Simulation summary

[r2SCAN] Ba2Ti6O11N2 (space group Cm): electron effective mass m* = 5.30 m_0
[r2SCAN] K2OsF6 (space group P-3m1): electron effective mass m* = 30.00 m_0
[r2SCAN+rVV10] SnH4 (stannane) (space group C2/c): electron effective mass m* = 0.54 m_0
[r2SCAN+rVV10] TlCdSF (space group R-3m): electron effective mass m* = 0.32 m_0
[r2SCAN] Li2Al(CO3)(PO4) (space group P21/m): electron effective mass m* = 22.00 m_0
[r2SCAN] Ba2AgSbO6 (space group I4/m): electron effective mass m* = 2.80 m_0
[r2SCAN+U] MnNbVO6 (space group P2_1/m): electron effective mass m* = 9.50 m_0
[r2SCAN] RbPuO3(SeO3) (space group P1): electron effective mass m* = 48.00 m_0
[r2SCAN] Na4InSbO6 (space group C2): electron effective mass m* = 0.36 m_0
[r2SCAN+rVV10] C6H4O2NI (space group P2_1): electron effective mass m* = 3.50 m_0
[r2SCAN+rVV10] Rb2GeBr5Cl (space group I4mm): electron effective mass m* = 0.37 m_0
[r2SCAN+rVV10] ordered Na0.5Li0.5TlCl4 (space group I-4): electron effective mass m* = 0.55 m_0
[r2SCAN] Ti2NiOsSb2 (space group I-42d): electron effective mass m* = 1.10 m_0
[r2SCAN] Li2MnS2 (space group Ibam): electron effective mass m* = 2.20 m_0
[r2SCAN] Li2MnHf2Se6 (space group C2/m): electron effective mass m* = 0.70 m_0
[r2SCAN+rVV10] β-zirconium nitride iodide: electron effective mass m* = 0.84 m_0
[r2SCAN+rVV10] C10H13N3O6 (space group P1): electron effective mass m* = 9.60 m_0
[r2SCAN] CoGeOSe (space group Pca21): electron effective mass m* = 3.00 m_0
[r2SCAN+rVV10] C14H14N2O4S (space group P-1): electron effective mass m* = 46.00 m_0
[r2SCAN+U] Ba2CeNbO6 (space group C2/m): electron effective mass m* = 0.88 m_0
[r2SCAN+rVV10] C11H12N4O3S (space group P-1): electron effective mass m* = 5.70 m_0
[r2SCAN+U] CuMnPdO4 (space group Imma): electron effective mass m* = 0.72 m_0
[r2SCAN] ordered Sn0.5Ge0.5O2 (space group I4_1md): electron effective mass m* = 0.24 m_0
[r2SCAN+rVV10] C8H9F8N4NiSb (space group P4/nmm): electron effective mass m* = 3.70 m_0